cubic ZrPd₃ in Pm-3m | r2SCAN-L | density of states within about 0.2 eV of the Fermi level 0.487 states/eV per atom | mean Fermi velocity 2.375 10⁵ m/s
InAlGaP2Sb in Cm | PET-OMat-S (machine-learned potential) | volume 26 Å³/atom